Computed values

monoclinic In4Ga3As7 (Cm), Al_In (site 3 of 4), substitution level 1/12
functional: vdW-DF-C09
theoretical E_LUMO − E_HOMO: 0.025 eV

VCo4Ga3 (I4/mmm), (100) surface, 10.0 Å film
functional: PBEsol
net magnetic moment μ: 0.01 μ_B/atom

rhombohedral Sc4RuZnGa2 (R-3m), (10-10) facet, 5.3 Å thick film
functional: PBEsol
average DOS within approximately ±0.2 eV of the Fermi level: 0.739 states/eV per atom

tetragonal Sr2SnO4 (P42/ncm), As_O (site 3 of 3), substitution level 1/16
functional: r2SCAN
lattice parameter a: 5.837 Å
length of lattice vector c: 12.88 Å
mean separation between the doped site and its nearest neighbour (NN): 2.543 Å
volumetric strain based on volume per atom: 5.327 %

orthorhombic MoSSe (Pmma), freestanding sheet, layer count 2
functional: HSE06+D3
electron affinity χ: 3.95 eV

hexagonal Ag12Al5Ga (P-62m)
functional: r2SCAN
theoretical density: 8.386 g/cc
avg. NN distance r_NN: 2.754 Å
lattice parameter a: 7.731 Å
length of lattice vector c: 5.734 Å
average distance from Al to its 11 nearest neighbors: 2.805 Å
average distance from Ga to its 11 nearest neighbors: 2.794 Å

cubic Co3AuN (Pm-3m)
functional: WC
average DOS within approximately ±0.4 eV of the Fermi level: 1.071 states/eV per atom
spin polarisation in the vicinity of the Fermi level: -63.72 %
max. atomic spin moment m_s: 1.298 μB

Ca2MgO3 (P-3m1)
functional: HSE06
theoretical direct gap E_g,dir: 6.005 eV
m_h* (harmonic average over directions): 0.905 m_0

hexagonal MnCoGe (P63/mmc), vanadium dopant on a Mn site, V doping level: 16.7%
functional: r2SCAN
remark: doubtful
average DOS within approximately ±0.4 eV of the Fermi level: 0.624 states/eV per atom
spin polarisation in the vicinity of the Fermi level: -12.23 %
total magnetization of the cell: 19.36 μB
max. atomic spin moment m_s: 3.452 μB

rhombohedral IrRh2NiAl4 (R-3m), neutral V_Ir, 32-atom cell, chemical potentials of the pure elements
functional: r2SCAN
E_f: 1.74 eV

orthorhombic TaNbGe (Pnma), (001) facet, 12.7 Å thick film
functional: rev-vdW-DF2
average DOS within approximately ±0.2 eV of the Fermi level: 0.587 states/eV per atom

orthorhombic SrBiAs (Cmcm), (001) facet, 8.7 Å thick film
functional: HSE06
remark: doubtful: the cells may differ in a second way, such as a distortion that only some of them made, so their differences needn't come from the stated change
average DOS within approximately ±0.2 eV of the Fermi level: 0.281 states/eV per atom

MoTe2, Cr substituting for Mo in a sheet, 1 in 12
functional: HSE12+SOC
ionization potential (IP): 5.15 eV

Ag2TeI6, Bi_Te in a sheet, substitution level 1/4
functional: r2SCAN
substitution energy: -1.02 eV

cubic MgRhPdZn (F-43m), (110) facet, 4.3 Å thick film
functional: HISS+SOC
remark: doubtful: it includes the strain energy of another functional's geometry
E_surf: 1.52 J m⁻²

trigonal Ta4Al2CN (P-3m1)
functional: HISS+SOC
average DOS within approximately ±0.4 eV of the Fermi level: 0.244 states/eV per atom

triclinic Sr2ZnAsBi (P-1), Ca_Sr (3-fold site), substitution level 1/12
functional: HSE06
theoretical widest gap in the density of states around E_F: 0.602 eV
theoretical E_LUMO − E_HOMO: 0.602 eV

monoclinic Cu2SbTe3 (Cc), (010) facet, 14.7 Å thick film
functional: PBEsol
electron work function: 4.77 eV

thortveitite-type In2Si2O7
functional: BEEF-vdW
theoretical widest gap in the density of states around E_F: 3.123 eV
theoretical E_LUMO − E_HOMO: 3.123 eV

WPdNi6 (P4/mmm), Pt substituting for Pd, 1 in 4
functional: HSE06
average DOS within approximately ±0.4 eV of the Fermi level: 0.378 states/eV per atom

HfSn2S3Se3, neutral Sn_S (next to 3 Sn) in a sheet, 27 atoms/cell
functional: rVV10
theoretical widest gap in the density of states around E_F: 0.270 eV
theoretical E_LUMO − E_HOMO: 0.270 eV

orthorhombic HfTi2Cu4Si4 (Imm2)
functional: r2SCAN
average distance from Ti to its 6 nearest neighbors: 2.732 Å

L12 TiIr3 (Pm-3m), (111) facet, 4.4 Å thick film
functional: r2SCAN
remark: doubtful
average DOS within approximately ±0.2 eV of the Fermi level: 0.655 states/eV per atom

CoPt6Sn (P4/mmm), neutral Co-on-Sn antisite, 32-atom cell
functional: r2SCAN
mean outward displacement of first-shell atoms from the defect site: -0.043 Å
largest host-atom relaxation distance: 0.073 Å